Calculated properties

Crystal & Case & Theory & Remark & Energy of the heaped or upright form less the flat-lying form [eV] \\
\hline
cluster of 5 Bi atoms on Ru(0001) precovered with 0.25 ML of O at hcp sites in a (2×2) pattern & prior to any reaction with the substrate & RPBE & the same calculation in r2SCAN+rVV10 missed its lab check; a larger cell may hold a lower, longer shape & 1.07 \\
4-atom tungsten cluster supported on monolayer PtSe$_2$ in the 1T phase & prior to any reaction with the substrate & r2SCAN+rVV10 & this method missed its lab check; rests on an intact structure that is metastable against reacting with the surface; the flat form isn't level & -0.75 \\
4-atom Bi cluster on bare distorted cubic TaN(100) & prior to any reaction with the substrate & r2SCAN+rVV10 & this method missed its lab check; the slab's magnetism may be an artefact; a soft, vacancy-free slab, unlike the real crystal & 1.05 \\
zinc cluster (n = 3) on a bare alpha-phase Al$_2$O$_3$(0001) substrate & prior to any reaction with the substrate & rev-vdW-DF2 & the same calculation in r2SCAN+rVV10 missed its lab check; the flat form isn't level & 0.15 \\
Ir5/Cu(111) & prior to any reaction with the substrate & RPBE & the same calculation in r2SCAN+rVV10 missed its lab check; a larger cell may hold a lower, longer shape & 0.53 \\
antimony cluster (n = 5) on a graphene support & prior to any reaction with the substrate & PBEsol & the same calculation in r2SCAN+rVV10 missed its lab check & -1.02 \\
Mo_3 on single-layer MoTe$_2$ & prior to any reaction with the substrate & rev-vdW-DF2 & the same calculation in r2SCAN+rVV10 missed its lab check; the flat form isn't level & 0.12 \\
Pt_6 on single-layer WSe$_2$ & prior to any reaction with the substrate & PBEsol & the same calculation in r2SCAN+rVV10 missed its lab check; the program warned about an electronic state & -1.18 \\
a 4-atom Sb cluster on bare β-Mo2N(001) & unreacted with the surface & PBEsol & the same calculation in r2SCAN+rVV10 missed its lab check & 2.87 \\
Ag_2 supported on CH$_3$-passivated Si(111), every top-layer Si atom capped by a single CH$_3$ & prior to any reaction with the substrate & HSE06+D3(BJ)//r2SCAN+rVV10 & the same calculation in r2SCAN+rVV10 missed its lab check; may include a change of the surface itself; the flat form may be barely stable, or a saddle & -0.05 \\
5-atom Rh cluster on the bare m-HfO$_2$($\bar{1}$11) surface & prior to any reaction with the substrate & rev-vdW-DF2 & the same calculation in r2SCAN+rVV10 missed its lab check & -1.35 \\
copper cluster (n = 4) on a bare alpha-phase MoO$_3$(010) substrate & prior to any reaction with the substrate & r2SCAN+rVV10 & this method missed its lab check; may include a change of the surface itself & -0.49 \\